Simulation summary

formula	space group	functional	result
Fr₂CrBr₄	#139	r2SCAN+U+rVV10	site-projected magnetic moment of Cr 3.65 μ_B
Ag2MnAsSe4	I-4	r2SCAN+rVV10	site-projected magnetic moment of Mn 4.07 μ_B; site-projected magnetic moment of Se -0.08 μ_B
CeBiPuO₂	#107	r2SCAN meta-GGA	site-projected magnetic moment of Ce 0.77 μ_B; site-projected magnetic moment of Bi -0.05 μ_B; site-projected magnetic moment of Pu 4.28 μ_B; site-projected magnetic moment of O -0.04 μ_B
CuFeRhO₄	#91	r2SCAN+U	site-projected magnetic moment of Cu -0.57 μ_B; site-projected magnetic moment of Fe 3.97 μ_B; site-projected magnetic moment of Rh -0.05 μ_B
BaLaMnSnO6	Cm	r2SCAN+U	site-projected magnetic moment of Mn 3.36 μ_B
Ba8In2Ga	C2/m	r2SCAN meta-GGA	site-projected magnetic moment of In -0.08 μ_B; site-projected magnetic moment of Ga -0.31 μ_B
Ba₂MnPt₃Sn₄	#115	r2SCAN meta-GGA	site-projected magnetic moment of Mn 4.09 μ_B
CsMgPuTe₃	#63	r2SCAN+rVV10	site-projected magnetic moment of Pu 4.99 μ_B
NaPuMoO₄(SO₄)	#82	r2SCAN+U	site-projected magnetic moment of Pu 4.46 μ_B
PaPu₂Zn₆	#166	r2SCAN meta-GGA	site-projected magnetic moment of Pa 0.84 μ_B; site-projected magnetic moment of Pu 4.97 μ_B
AgAlCr₄Te₈	#216	r2SCAN+rVV10	site-projected magnetic moment of Ag -0.06 μ_B; site-projected magnetic moment of Cr 3.14 μ_B
PdPt₃	#221	r2SCAN meta-GGA	site-projected magnetic moment of Pd 0.37 μ_B; site-projected magnetic moment of Pt 0.29 μ_B
Ni₅V₂O₈(OH)₄	#12	r2SCAN+U	site-projected magnetic moment of V 0.05 μ_B
Hf₂MnNi₉	#123	r2SCAN meta-GGA	site-projected magnetic moment of Hf -0.04 μ_B; site-projected magnetic moment of Mn 3.71 μ_B
Rb₂CuCrS₄	#70	r2SCAN+rVV10	site-projected magnetic moment of Cu -0.09 μ_B; site-projected magnetic moment of Cr 1.21 μ_B; site-projected magnetic moment of S -0.05 μ_B
Cr₂PaTiO₈	#119	r2SCAN+U	site-projected magnetic moment of Pa 0.05 μ_B; site-projected magnetic moment of Ti 0.14 μ_B